Calculated properties

## bare Cu2O(111), reaction TiCl4 → TiCl3* + Cl* (dissociative adsorption), 1.24 nm² surface cell
r2SCAN+rVV10 results
remark: other bonds change too; charges from the smooth valence density
q_Bader(reacting Cu) at the TS: 0.51 e
q_Bader(reacting O) at the TS: -1.12 e
q_Bader(reacting Ti) at the TS: 1.98 e
q_Bader(reacting Cl) at the TS: -0.58 e